Simulation summary

Y_Hf–V_O complex at the 180° (110) domain wall in orthorhombic Pca2_1 Hf0.5Zr0.5O2, tetragonal-reversing, in-register wall, planar cation ordering alternating along c, q=+1, defect at (0, 0, 0) and (0.25, -0.25, 0.25) in non-polar parent coordinates, O(3-fold) site, wall area per defect 74 Å², cross-plane O path for wall motion / LDA on r²SCAN+rVV10 geometries (remark: not checked against measurements; depends on the cell's width) / activation energy for motion of an equal area of pristine domain wall: 0.257 eV